First-principles data

SiO2(101) (α-cristobalite, single SiOH: 4.9 nm⁻²), surface O atom (bonded to Si, and to Si of the adsorbate; 0.4 Å below the adsorbate-free surface's top heavy atom) beside the adsorbed product of the step O-SiCl3* + H2O → O-SiCl2(OH)* + HCl (earlier: SiCl4 binds at O-H and loses Cl as HCl), θ = 0.61 nm⁻² by HSE06 ΔSCF on r2SCAN+rVV10 geometries (remark: its lab check passed, but had no case like this; the product may have lower forms) → O 1s BE (vs. E_vac of the adsorbate-free surface, one-point calibration to experiment) 538.14 eV, ΔBE(O 1s) vs. the substrate peak 0.19 eV
OH-terminated m-HfO2(-111) (terminal OH: 2.3 nm⁻², bridging OH: 2.3 nm⁻²), surface O atom (bonded to 3 Hf, and to Zr of the adsorbate; 1.3 Å below the adsorbate-free surface's top heavy atom) beside reacted ZrCl4 (split into Cl3Zr (on Hf and O) and Cl (on Hf)), θ = 0.76 nm⁻² by PBEsol ΔSCF on r2SCAN+rVV10 geometries (remark: its lab check passed, but had no case like this; other products may be lower) → O 1s BE (vs. E_vac of the adsorbate-free surface, one-point calibration to experiment) 535.74 eV, ΔBE(O 1s) vs. the substrate peak 0.39 eV
clean (0001) face of Al2O3 in the alpha phase, surface O atom (bonded to 3 Al, and to Ga of the adsorbate; level with the adsorbate-free surface's top heavy atom) beside intact adsorbed GaMe3, θ = 0.73 nm⁻² by PBEsol ΔSCF on r2SCAN+rVV10 geometries (remark: its lab check passed, but had no case like this; at best metastable, as a reacted form is lower) → O 1s BE (vs. E_vac of the adsorbate-free surface, one-point calibration to experiment) 536.14 eV, ΔBE(O 1s) vs. the substrate peak 0.68 eV
Si0.5Ge0.5(100) with Si–OH and Ge–H on every dimer, alternating sides along the dimer row, surface O atom (bonded to Si, and to Hf of the adsorbate; level with the adsorbate-free surface's top heavy atom) beside the adsorbed product of the step O-H* + HfCl4 → O-HfCl3* + HCl, θ = 0.82 nm⁻² by r2SCAN ΔSCF on r2SCAN+rVV10 geometries (remark: its lab check passed, but had no case like this; one random arrangement of the alloy; the product may have lower forms) → O 1s BE (vs. E_vac of the adsorbate-free surface, one-point calibration to experiment) 536.15 eV
bare Ru(0001), O atom (bonded to S, and to Ru of the surface; one of 2 alike) of intact adsorbed SO2, coverage 0.99 per nm² by r2SCAN ΔSCF on r2SCAN+rVV10 geometries → O 1s BE (vs. EF, one-point calibration to experiment) 530.22 eV
gaseous trifluoroacetylacetone (enol) (Htfac), O atom (bonded to C; accepting an H bond from O), in the isolated-molecule limit by HSE06 ΔSCF on r2SCAN+rVV10 geometries → EB(O 1s) (E_vac = 0, calibrated to one experimental line) 538.00 eV, O 1s XPS peak shift in binding energy, referenced to O with 2 bonded H neighbours in H2O vapour -1.90 eV
a-Al2O3 between two TiN(001) contacts (5.2 extra O/nm²), O atom (bonded to 2 Al at 1.82 to 2.02 Å and 1 Ti at 1.86 Å; bonded to the added Al; 2.0 Å into the amorphous Al2O3 from the electrode's outer plane) at Al on Ti's site (2.0 Å into the amorphous Al2O3 from the electrode's outer plane) in a stack by PBEsol ΔSCF on r2SCAN geometries (remark: atoms' shifts narrowly missed their lab check; one small model of the interface; the stack has a lower, rebuilt form; includes a wider rearrangement of the stack; atoms move off their sites; the oxide's binding energies are probably too high) → O 1s BE (vs. EF, calibrated to one measured line) 530.38 eV
pristine CoSi2(111) terminated by a complete Si–Co–Si triple layer, O atom (bonded to H and Si, and to Si of the surface) of intact adsorbed SiMe3(OH), θ = 0.91 nm⁻² by PBEsol ΔSCF on r2SCAN+rVV10 geometries (remark: its lab check passed, but had no case like this) → O 1s BE (vs. EF, one-point calibration to experiment) 533.25 eV